Computed values

compound & symmetry & theory & result \\
\hline
NaCa2ZrF8 & P4/mmm & DFT (r2SCAN) & calculated density 3.73 g/cm³; atomization energy per atom 5.35 eV atom⁻¹ \\
NaLaTe$_{4}$ & P4/nbm, tetragonal & DFT (r2SCAN) & calculated density 5.60 g/cm³; atomization energy per atom 3.46 eV atom⁻¹ \\
WFe2 & P63/mmc & DFT (r2SCAN) & calculated density 12.68 g/cm³; energy relative to competing phases 133 meV/atom; atomization energy per atom 5.63 eV atom⁻¹; DOS at E$_{F}$ 0.66 per eV per atom \\
TaSiCl8 & Pm & r²SCAN+rVV10 & calculated density 3.13 g/cm³; energy relative to competing phases 14 meV/atom; atomization energy per atom 3.92 eV atom⁻¹ \\